Simulation summary

thermal ALD of Mo on Mo(110) using MoF$_{5}$ and CH$_{3}$OH (doses: 10 Pa for 2 s then 100 Pa for 10 s, with 5 s purges) was studied in a mean-field microkinetic model on rev-vdW-DF2 (worse than guessing on published processes) (remark: this model missed its lab check; saturation is unsure, as dense layers rebuild the surface; no growth of Mo, with solid C favoured; that may be false, as this functional puts deposition too far uphill), where its net Mo growth per cycle at 300 °C equals 0.00 atoms/nm².

the three-pulse thermal ALD process for MoSi$_{2}$ with MoF$_{6}$ first, SiCl$_{4}$ second and H$_{2}$ third on Si-terminated tetragonal MoSi$_{2}$(112) (doses: 10 Pa for 2 s then 100 Pa for 10 s then 100 Pa for 10 s, with 5 s purges) was studied in a mean-field microkinetic model on rev-vdW-DF2 (worse than guessing on published processes) (remark: this model missed its lab check; saturation is unsure, as dense layers rebuild the surface; no growth of MoSi2; that may be false, as this functional puts deposition too far uphill; not yet steady), where its net Mo growth per cycle at 100 °C equals 0.00 atoms/nm², its net Si growth per cycle at 100 °C equals -0.0051 atoms/nm², its net Mo growth per cycle at 200 °C equals 0.00 atoms/nm², its net Si growth per cycle at 200 °C equals -0.0051 atoms/nm², its net Mo growth per cycle at 300 °C equals 0.00 atoms/nm² and its net Si growth per cycle at 300 °C equals -0.0087 atoms/nm².